Simulation summary

TaSe2 in P-6m2, +4.5% biaxial strain in (0001), no Poisson relaxation by r2SCAN+D3(BJ) => mean distance to the nearest neighbour 2.636 Å, shortest distance from Se to its first shell of neighbours 2.634 Å, longest distance from Se to its first shell of neighbours 2.638 Å
NTe in Cmcm by rev-vdW-DF2 (remark: doubtful) => mean distance to the nearest neighbour 2.004 Å, lattice constant c 4.263 Å, mean distance from the Te site to its 2 nearest neighbours 2.096 Å